- Ba8Sr23IrO32 (barium strontium iridium oxide) [Pmmm, no. 47]: PBE0 ρ_calc 5.46 g cm⁻³, signed distance to the hull of all other phases (positive above) 104 meV atom⁻¹
- Hf3B4 (hafnium boride) [Immm, no. 71]: r2SCAN ρ_calc 11.84 g cm⁻³, signed distance to the hull of all other phases (positive above) 9 meV atom⁻¹, cohesive energy 7.17 eV/atom, D(EF) 0.24 per eV per atom
- Ag2CdZn3Ga2S8 [P1]: r2SCAN ρ_calc 4.50 g cm⁻³, signed distance to the hull of all other phases (positive above) 8 meV atom⁻¹, cohesive energy 3.30 eV/atom
- NbTe5 [Cmcm]: r2SCAN+D4 ρ_calc 6.18 g cm⁻³, signed distance to the hull of all other phases (positive above) 59 meV atom⁻¹, D(EF) 0.39 per eV per atom
- Sc23ReSe24S24 [P1, no. 1]: r2SCAN ρ_calc 4.18 g cm⁻³, signed distance to the hull of all other phases (positive above) 102 meV atom⁻¹, cohesive energy 4.84 eV/atom
- Ca7Sn16TaO32 (calcium tin tantalum oxide) [P1, no. 1]: r2SCANh ρ_calc 5.58 g cm⁻³, signed distance to the hull of all other phases (positive above) 180 meV atom⁻¹
- Ca-Ag-Sn compound Ca4Ag3Sn [Pm, no. 6]: r2SCAN ρ_calc 4.53 g cm⁻³, signed distance to the hull of all other phases (positive above) 52 meV atom⁻¹, cohesive energy 2.94 eV/atom, D(EF) 0.43 per eV per atom
- BaPdSi (barium palladium silicide) [P2_13, no. 198]: MS2 ρ_calc 6.07 g cm⁻³, D(EF) 0.23 per eV per atom
- spinel ZnGa2O4 [Fd-3m]: r2SCAN+rVV10 ρ_calc 6.23 g cm⁻³, signed distance to the hull of all other phases (positive above) -61 meV atom⁻¹, cohesive energy 4.81 eV/atom; vs measured: density = 6.15 g/cm³
- Nb3Te4S2 [C2/m, no. 12]: r2SCAN+D4 ρ_calc 6.27 g cm⁻³, signed distance to the hull of all other phases (positive above) 57 meV atom⁻¹, D(EF) 0.32 per eV per atom
- InRuO4 [P21/c]: r2SCAN ρ_calc 6.61 g cm⁻³, signed distance to the hull of all other phases (positive above) 5 meV atom⁻¹, cohesive energy 4.71 eV/atom
- Fe-Ni compound Fe5Ni3 [P4/mmm, no. 123]: r2SCAN ρ_calc 8.31 g cm⁻³, signed distance to the hull of all other phases (positive above) 21 meV atom⁻¹, cohesive energy 4.72 eV/atom, D(EF) 0.65 per eV per atom
- Sc3Bi2Te (scandium bismuth telluride) [P-3m1, no. 164]: r2SCAN ρ_calc 7.08 g cm⁻³, signed distance to the hull of all other phases (positive above) 29 meV atom⁻¹, cohesive energy 4.15 eV/atom, D(EF) 0.40 per eV per atom
- CdAlSbSe [I2_12_12_1, no. 24]: r2SCAN ρ_calc 4.87 g cm⁻³, signed distance to the hull of all other phases (positive above) 41 meV atom⁻¹, cohesive energy 2.94 eV/atom
- Li-Ag-In compound LiAg14In [I4/mmm, no. 139]: r2SCAN ρ_calc 9.75 g cm⁻³, signed distance to the hull of all other phases (positive above) 11 meV atom⁻¹, cohesive energy 2.80 eV/atom, D(EF) 0.24 per eV per atom
- Hf14Al28C35Cl [R3], no spin: r2SCAN ρ_calc 6.69 g cm⁻³, cohesive energy 6.33 eV/atom, D(EF) 0.074 per eV per atom
- Cu3VO4 [I-42m]: r2SCAN+rVV10 ρ_calc 5.60 g cm⁻³, signed distance to the hull of all other phases (positive above) 65 meV atom⁻¹, cohesive energy 4.94 eV/atom
- CeNiSb2 (cerium nickel antimonide) [P4/nmm, no. 129]: r2SCAN+rVV10 ρ_calc 7.91 g cm⁻³, signed distance to the hull of all other phases (positive above) 21 meV atom⁻¹, cohesive energy 4.52 eV/atom, D(EF) 0.85 per eV per atom
- La2Pd2O7 [Fd-3m]: r2SCAN ρ_calc 6.90 g cm⁻³, signed distance to the hull of all other phases (positive above) -33 meV atom⁻¹, cohesive energy 5.29 eV/atom
- Nd-Ir-In compound Nd11Ir4In9 [Cmmm, no. 65]: r2SCAN ρ_calc 8.87 g cm⁻³, signed distance to the hull of all other phases (positive above) -37 meV atom⁻¹, D(EF) 0.53 per eV per atom
- GeSiSe3 [P2_1/c, no. 14]: optB86b-vdW ρ_calc 4.42 g cm⁻³, signed distance to the hull of all other phases (positive above) 25 meV atom⁻¹
- V4Ru5Zn [R-3m]: r2SCAN ρ_calc 9.68 g cm⁻³, signed distance to the hull of all other phases (positive above) 5 meV atom⁻¹, cohesive energy 5.52 eV/atom, D(EF) 0.75 per eV per atom
- HfNbC [Imma]: r2SCAN ρ_calc 10.33 g cm⁻³, signed distance to the hull of all other phases (positive above) 119 meV atom⁻¹, cohesive energy 7.42 eV/atom, D(EF) 0.73 per eV per atom
- Nb15OsB16 (niobium osmium boride) [Cmm2, no. 35]: r2SCAN ρ_calc 8.07 g cm⁻³, signed distance to the hull of all other phases (positive above) 32 meV atom⁻¹, cohesive energy 7.16 eV/atom, D(EF) 0.32 per eV per atom